Simulation summary

compound; space group; system; functional; remark; result
Hg2CdZnS4; I-42m; -; full matrix elements in PBEsol, on HSE06's bands; -; mobility of electrons from a full-matrix-element calculation 720 cm²/(V s)
NiAs-type CuSn; -; -; r2SCAN; -; "twice the first moment of the Eliashberg function α²F(ω) in r2SCAN 62 meV²; r2SCAN logarithmically averaged phonon energy ħω_log 11.0 meV"
CuNiV₄O₁₂; C2; temperature: 300; Boltzmann equation in PET-OMat, on a structure that the potential relaxed and DFT didn't; without scattering by spins; "orientationally averaged κ_ph at T = 300 K from the BTE with MLIP force constants 2.08 W/m-K; κ_L along the highest-κ_L direction (BTE, MLIP, 300 K) 2.68 W/m-K; lowest principal lattice thermal conductivity (LTC) at 300 K from a phonon BTE calculation with a machine learning potential (MLP) 1.45 W/m-K; ratio of maximum to minimum directional lattice thermal conductivity at 300 K from the Boltzmann transport equation with a machine learning interatomic potential 1.85; isotopically pure mean κ_L at 300 K (MLIP, BTE) 2.08 W/m-K; MLIP lattice thermal conductivity in the a direction at 300 K from the phonon BTE 1.87 W/m-K"
YVNi₂Sn₂; R3m; -; AMSET without the carriers' screening of phonons (r2SCAN's bands fitted to HSE06's, with spin-orbit coupling); -; "μ_h (AMSET, 600 K) 23 cm²/(V s); maximum p-type power factor at 600 K from AMSET 66.4 μW/(cm K²); AMSET-predicted Seebeck coefficient α at n_h = 10¹⁹ cm⁻³ and T = 600 K 466 μV/K; peak p-type ZT at 600 K with an assumed lattice thermal conductivity 1.38; AMSET hole mobility along the second-best axis at 600 K 32 cm²/(V s); hole POP scattering rate at 600 K (undoped crystal) 36.5 per ps"
Ca2Cu3AlGe4; P-4m2; -; phonons alone in r2SCAN, at 300 K; -; electron MFP at 300 K from r²SCAN 14.2 nm
Bi₂WO₆ (BWO); Aea2; -; r2SCAN with independent particles and HSE06's gap; -; "Abbe number (ν_d) 22.8; polarization-dependent absorption edge shift 0.26 eV; ion-clamped dielectric constant within the independent-particle approximation (IPA) 5.28; theoretical maximum solar cell efficiency for a film 500 nm thick 0.2 %; absorption coefficient at 589 nm 0.00 per μm"
ferroelectric LiNbO3; R3c; -; r2SCAN; -; κ_L along the highest-κ direction at 300 K (r2SCAN, BTE) 5.54 W/m-K
Sr₄SiP₄; P-43n; -; HSE06; -; "computed E_g^dir 2.00 eV; computed SOC-corrected band gap 1.98 eV"